Computed values

[r2SCAN] Sc₂SeO₆ (space group No. 150): mean net atomic charge of Sc from Bader analysis = 2.16 e, mean net atomic charge of Se from Bader analysis = 2.99 e, mean net atomic charge of O from Bader analysis = -1.22 e
[r2SCAN+U+rVV10] RbTl2MnI6 (space group P1): mean net atomic charge of Rb from Bader analysis = 0.83 e, mean net atomic charge of Tl from Bader analysis = 0.63 e, mean net atomic charge of Mn from Bader analysis = 1.19 e, mean net atomic charge of I from Bader analysis = -0.55 e